Simulation summary

When the (101) surface of L10 PdZn in P4/mmm (ending in PdZn over PdZn) is calculated with r2SCAN, the work function is 4.73 eV. When the SnCu3 (130) surface in Cmcm (top layer half a plane of Sn, then 2 Cu, Cu, Cu and 2 Cu) is calculated with r2SCAN, the work function is 4.42 eV. We ran r2SCAN on the C49 hafnium digermanide (021) surface (top layer Ge, then Ge and Hf) and found that its work function is 4.65 eV. When the In2CuCa (001) surface in Cmcm (top layer CaCu, then In) is calculated with r2SCAN, the work function is 2.70 eV. When the Bi5MgLa3 (10-11) surface in P6_3/mcm (top layer half a plane of LaBi, then Bi) is calculated with r²SCAN+rVV10, the work function is 3.90 eV. When the Sn6Fe6Sc (0001) surface in P6/mmm (top layer Sn, then 3 Fe) is calculated with r2SCAN, the work function is 4.69 eV. We ran r2SCAN on the Ru3YSi2 (10-10) surface in P6/mmm (top layer YRu, then Si) and found that its work function is 3.63 eV. We ran r2SCAN on the V5B6 (010) surface in Cmmm (top layer V, then B and B) and found that its work function is 3.79 eV.